layered hexagonal Al<sub>0.75</sub>Sc<sub>0.25</sub>N doped with 4.17 cat% Lu, held flat, zero stress, one Al<sub>34</sub>Sc<sub>12</sub>Lu<sub>2</sub>N<sub>48</sub> special quasirandom structure (SQS) | DFT (r2SCAN) (remark: not checked against measurements) | energy relative to the wurtzite phase 129.4 meV per formula unit
Al(acac)3 adsorbed on α-cristobalite SiO2(101) with 4.9 single silanols per nm², coverage 0.61 per nm², intact | r²SCAN+rVV10 | deformation energy of the surface 0.31 eV | deformation energy of the adsorbate 0.11 eV | interaction energy of the deformed adsorbate and surface -1.89 eV | nonlocal dispersion term of the adsorption energy -0.64 eV
monoclinic AuAl [No. 11], aluminum antisite on the gold site paired with gold interstitial, most stable of the geometries considered, cell choice having 92° between the a and c axes | RPBE + dilute-defect thermodynamics with r²SCAN vibrations (remark: not checked against measurements) | log10 of the equilibrium concentration per lattice site at 400 °C (stoichiometric crystal) -11.6 | log10 of the equilibrium concentration per lattice site at 400 °C (0.2 at.% excess Al) -10.3 | log10 of the equilibrium concentration per lattice site at 400 °C (0.2 at.% excess Au) -13.6
freestanding (100)-oriented tetragonal Hf<sub>0.5</sub>Zr<sub>0.5</sub>O<sub>2</sub> (P42/nmc) thin film with a thickness of 8 cation layers, indices based on a 3.6 × 3.6 × 5.2 Å unit cell, layered Hf/Zr ordering, 1 adsorbed H<sub>2</sub>O per face, 37 Å² surface cell | r²SCAN on r²SCAN+rVV10 geometries (remark: the same calculation in r2SCAN+rVV10 missed its lab check; it may have no barrier to the lower form; rough, as the bare film leaves this phase; only metastable) | energy change from the bare film (per H2O taken up, negative if favorable) -1.447 eV
Nb [Im-3m], Si on Nb's site | DFT (r2SCAN) | Bader charge of Si -1.20 e | magnetic moment of Si 0.0 μB | relaxation volume -5.7 Å³ | shortest Si-Nb distance 2.84 Å
tetragonal Li<sub>2</sub>LaTa<sub>2</sub>O<sub>7</sub> [No. 139], after r2SCAN structural relaxation | PBEsol + Boltzmann transport with a constant relaxation time (remark: the same calculation in r2SCAN missed its lab check on Hall coefficients for a constant mean free path; the mean Hall coefficient's sign depends on the scattering that is assumed; so anisotropic that a polycrystal's value can lie far from the mean; numerically unsure, as it hardly conducts in one direction) | ordinary weak-field Hall coefficient at 295 K (negative if electron-like) (field along a) 14.0 ×10⁻¹⁰ m³/C | ordinary weak-field Hall coefficient at 295 K (negative if electron-like) (field along c) -8.89 ×10⁻¹⁰ m³/C | ordinary weak-field Hall coefficient at 295 K (negative if electron-like) (averaged over directions) 6.35 ×10⁻¹⁰ m³/C
aqueous-phase association [MoO<sub>2</sub>(OH)<sub>2</sub>(H<sub>2</sub>O)] + C<sub>2</sub>H<sub>4</sub>O<sub>2</sub> ⇌ [MoO<sub>2</sub>(C<sub>2</sub>H<sub>3</sub>O<sub>2</sub>)(OH)(H<sub>2</sub>O)<sub>2</sub>], ligand, in any protonation state: acetate | r²SCAN-D4/SMD//B3LYP-D4 with no outer waters (remark: not checked against measurements, and ωB97M-V/SMD's mean absolute error on binding constants is 8.1 log units) | log10 of the equilibrium constant at 25 °C -1.1
clean Cu(111) surface, reaction HfCp(NMe2)3 → C11H22HfN3* + H* (by C-H scission; HfCp(NMe2)3 = (cyclopentadienyl)tris(dimethylamido)hafnium) at a full inhibitor layer of 1-octanethiol (bound by OctSH → C8H17S* + ½ H2; 6.1 per nm²), lateral cell area: 1.48 nm² | rev-vdW-DF2//r²SCAN+rVV10 (remark: not checked against measurements; a structure isn't fully relaxed; a surface atom is drawn up, over an unknown barrier; from a constrained structure, not a true saddle; its electronic state is in doubt) | transition-state energy (relative to the separated reactants) 4.15 eV | activation barrier (from the adsorbed state) 4.61 eV | shift of the transition-state energy by the inhibitor (inhibited less uninhibited surface, each at its best site) 4.49 eV
ReBe2 [P63/mmc] | RPBE + Boltzmann transport (remark: the same calculation in r2SCAN missed its lab check) | phonon-limited resistivity at 673 K (along a) 47.2 μΩ cm | phonon-limited resistivity at 673 K (along c) 32.4 μΩ cm | phonon-limited resistivity at 673 K (averaged over directions) 41.0 μΩ cm
Te-site NO substitutional in a freestanding trigonal-prismatic (2H) MoTe<sub>2</sub> monolayer | hybrid DFT (HSE06) (remark: not checked against measurements) | formation energy when neutral (from N2 gas, O2 gas and solid Te) 0.84 eV
orthorhombic TiSi<sub>2</sub> (titanium disilicide) [No. 70], random distribution of Ti on the Si sublattice, concentration 18% on the silicon sublattice, 11.9 per 100 sites overall | r²SCAN on PBEsol geometries (remark: a cell changed shape, which a film might not allow) | density of states at the Fermi level 0.58 states/(eV atom)
gaseous SiMe(OH), name: hydroxo(methyl)silicon | binary-encounter-Bethe (BEB) theory on Hartree-Fock orbitals with an ωB97M-V threshold (remark: not checked against measurements) | total electron-impact ionization cross section at 70 eV 8.10 Å² | total electron-impact ionization cross section at 100 eV 7.80 Å² | total electron-impact ionization cross section at 200 eV 6.12 Å² | total electron-impact ionization cross section at 500 eV 3.56 Å² | total electron-impact ionization cross section at 1000 eV 2.15 Å²